Simulation summary

Formula  Space group  Case  Functional  Remark  Result  measured
C6H14N2O10  P-1, no. 2  -  PBEsol  -  theoretical band gap 2.51 eV  -
Na2BaNb2O7  I4/mmm, no. 139  -  PBEsol  -  theoretical band gap 1.63 eV  -
TiCo6Ge6  P6/mmm, no. 191  -  r2SCAN  -  lattice constant a 4.987 Å; lattice constant c 7.602 Å; density 8.489 g/cm³; mean distance to the nearest neighbour 2.417 Å; shortest distance from Ti to its first shell of neighbours 2.532 Å; longest distance from Ti to its first shell of neighbours 3.132 Å  -
ThBi  R-3m, no. 166  -  LDA  doubtful: it includes the strain energy of another functional's geometry  energy relative to the CsCl type structure 307.4 meV/atom  -
rock-salt HgSe  Fm-3m, no. 225  I4/mmm starting geometry  PET-OMat-S (machine-learned potential)  -  energy relative to the rocksalt structure 0.00 meV/atom  -
Cr2In2C  P63/mmc  on the lattice of Mo2In2C  PBEsol  -  density of states within about 0.2 eV of the Fermi level 0.878 states/eV per atom; spin polarisation near the Fermi level 9.14 %; largest spin moment on one atom 1.058 μB  -
ZrPd6Ga  Amm2  -  r2SCAN  -  density of states within about 0.4 eV of the Fermi level 0.401 states/eV per atom; energy relative to the P4/mmm order 18.08 meV/atom  -
La4CuO7  C2/m, no. 12  under 20 GPa  PBEsol  -  density of states within about 0.4 eV of the Fermi level 0.056 states/eV per atom  -
ZnTe  Pnma  -  r2SCAN  -  theoretical smallest direct gap 1.977 eV  ZnTe (F-43m): band gap = 2.26 eV (bulk)
MnNi3Se2S2  Cmm2  -  PBEsol  without LO-TO splitting  highest zone-center phonon 427 cm-1  -
NaLa2TlSe4  P2/m, no. 10  -  PET-OMat-S (machine-learned potential)  -  volume 31.2 Å³/atom  -
PdNi5B2  Immm, no. 71  -  MACE-MPA-0 (machine-learned potential)  -  formation energy -0.18 eV/atom  -
Ba3Zn2Pb2Si2  Cm, no. 8  -  MACE-MPA-0 (machine-learned potential)  -  lowest optical phonon at the zone centre (negative if imaginary) 29.81 cm⁻¹  -
Fe2Ga  P-3m1  -  WC  -  magnetic moment 1.50 μB/atom  -
MnZn12  Im-3, no. 204  -  r²SCAN+rVV10  -  theoretical band gap 0.00 eV  -
La2Co2Ga  R-3m, no. 166  -  r²SCAN+rVV10  -  formation energy -0.11 eV/atom  -